Calculated properties

[r2SCAN+rVV10] Bi2Se3 (P-3m1, trigonal), for T = 300 K: median group velocity vg of the heat carriers in the most thermally resistive direction = 1.1 km/s, τ_median of heat carriers along the axis of smallest κ = 94 ps
[r2SCAN+U+rVV10] NiO2 (R-3m), at 300 K: median group velocity vg of the heat carriers in the most thermally resistive direction = 1.8 km/s, τ_median of heat carriers along the axis of smallest κ = 33 ps